Calculated properties

## MnMgTe2 (space group I-42d, #122), temperature: 300
Boltzmann equation in r2SCAN results
remark: without scattering by spins
lattice thermal conductivity (κxx + κyy + κzz)/3 at 300 K (r2SCAN, BTE): 12.17 W/mK
κ_lat along the lowest-conductivity axis (T = 300 K, BTE, r²SCAN): 11.89 W/mK
ratio of κL in the most conductive direction to that in the least conductive at 300 K (Boltzmann transport, r²SCAN): 1.04

## AlCd2CuS4 (space group I-4, #82), temperature: 300
Boltzmann equation in r2SCAN results
lattice thermal conductivity (κxx + κyy + κzz)/3 at 300 K (r2SCAN, BTE): 5.42 W/mK
κ_lat along the lowest-conductivity axis (T = 300 K, BTE, r²SCAN): 4.93 W/mK
ratio of κL in the most conductive direction to that in the least conductive at 300 K (Boltzmann transport, r²SCAN): 1.15
average relative linewidth ⟨Γ/ω⟩ at 300 K from the r2SCAN phonon Boltzmann equation: 2.81 %
fractional contribution of intermode tunnelling to κph at T = 300 K from the phonon Boltzmann equation in r2SCAN: 1.89 %

## Al4SiC4 (space group P63mc, #186), temperature: 300, grain: 1
Boltzmann equation in r2SCAN results
lattice thermal conductivity (κxx + κyy + κzz)/3 at 300 K (r2SCAN, BTE): 28.25 W/mK
κ_lat along the lowest-conductivity axis (T = 300 K, BTE, r²SCAN): 20.23 W/mK
ratio of κL in the most conductive direction to that in the least conductive at 300 K (Boltzmann transport, r²SCAN): 1.59
average relative linewidth ⟨Γ/ω⟩ at 300 K from the r2SCAN phonon Boltzmann equation: 0.89 %
fractional contribution of intermode tunnelling to κph at T = 300 K from the phonon Boltzmann equation in r2SCAN: 1.18 %
direction-averaged κL (r2SCAN, phonon BTE, 300 K, grain size 1 nm): 1.87 W/mK

## Cd2MgTe3 (space group Cc, #9), temperature: 300
Boltzmann equation in r2SCAN+rVV10 results
lattice thermal conductivity (κxx + κyy + κzz)/3 at 300 K (r2SCAN, BTE): 3.51 W/mK
smallest principal value of the lattice thermal conductivity tensor at 300 K from r²SCAN with van der Waals interactions: 3.30 W/mK
ratio of κL in the most conductive direction to that in the least conductive at 300 K (Boltzmann transport, r²SCAN): 1.17
average relative linewidth ⟨Γ/ω⟩ at 300 K from the r2SCAN phonon Boltzmann equation: 1.74 %